First-principles data

Q: What does SevenNet-0 (machine-learned potential) give for Ag5CuSn2 in Pm (-3% [100] uniaxial strain)?
A: The strain energy is 1.803 meV atom⁻¹ and the stress along the uniaxial loading direction (positive for tension) is -1.084 GPa.

Task: estimate the PBE+D3(BJ) result for BiSSbTe2 in Cm ((100) plane strained biaxially by +1.6%).
Answer: strain energy 3.319 meV atom⁻¹ and avg. in-plane stress (+ = tension) 1.120 GPa

Task: estimate the PBE result for AlN ((0001) plane strained biaxially by -0.75%).
Answer: strain energy 1.861 meV atom⁻¹ and avg. in-plane stress (+ = tension) -3.482 GPa

Task: estimate the r²SCAN+rVV10 result for Ge2HfO8Si in Pm ((001) plane strained biaxially by -0.8%) (remark: doubtful: it includes the strain energy of another functional's geometry).
Answer: strain energy 0.131 meV atom⁻¹

Task: estimate the PET-OMAD-S+D3(BJ) (machine-learned potential) result for As3GaIn3P in R3m (-1.5% [11-20] uniaxial strain).
Answer: strain energy 1.435 meV atom⁻¹ and stress along the uniaxial loading direction (positive for tension) -1.163 GPa

Task: estimate the PBE result for CuILi2S3Te in Cm ((010) plane strained biaxially by -1%).
Answer: strain energy 1.172 meV atom⁻¹

Task: estimate the PBEsol result for SZn in P63mc ((11-20) plane strained biaxially by -0.8%).
Answer: strain energy 1.311 meV atom⁻¹ and avg. in-plane stress (+ = tension) -1.129 GPa

Q: What does PET-OMat-S (machine-learned potential) give for SnSi4C2Ge3 in Cm (+2% uniaxial strain along [001])?
A: The strain energy is 3.930 meV atom⁻¹ and the stress along the uniaxial loading direction (positive for tension) is 3.598 GPa.